Computed values

DFT-r2SCAN predicts that O_As at an interfacial As dangling bond with three Ga back-bonds in HfO2/GaAs(110) (in GaAs, 1.1 Å from interface 2 (lower (110) face of GaAs, against HfO2)) (remark: one site in one model; a metastable level in HSE06; the defect moves or rebonds away from this site; includes a wider rearrangement of the stack; the carrier is trapped on other atoms nearby; the same calculation in HSE06 missed its lab check) has a (-1/-2) charge transition level above the VBM of GaAs of 0.08 eV.
DFT-r2SCAN predicts that H_i in the interface region of Al2O3 on As-terminated GaAs(001) (2.4 Å into the GaAs from interface 2, the lower As-terminated (001) face of GaAs against Al2O3, bonded to 1 As at charge +1, bonded to 1 Ga at charge -1) (remark: one site in one model; one charge is only metastable; its depth differs with its charge; the same calculation in HSE06 missed its lab check) has a (+1/0) charge transition level above the VBM of GaAs of 1.82 eV and a (0/-1) charge transition level above the VBM of GaAs of -0.14 eV.
TASK gives a single arsenic vacancy near the interface of fully strained Al0.25Ga0.75As on (001)-oriented GaAs (d = 0.7 Å from interface 1 into GaAs, NN: 4 Ga) (remark: one site in one model; a metastable level in HSE06; the defect moves or rebonds away from this site; not converged with the cell's size; the same calculation in HSE06 missed its lab check) a (-1/-2) charge transition level above the VBM of GaAs of 1.02 eV and a (-2/-3) charge transition level above the VBM of GaAs of 0.59 eV.
DFT-r2SCAN gives a single arsenic vacancy near the interface of fully strained In0.5Ga0.5P on (001)-oriented GaAs (d = 4.9 Å from interface 1 into GaAs, NN: 4 Ga) (remark: one site in one model; the same calculation in HSE06 missed its lab check) a (+1/-1) charge transition level above the VBM of GaAs of 0.46 eV.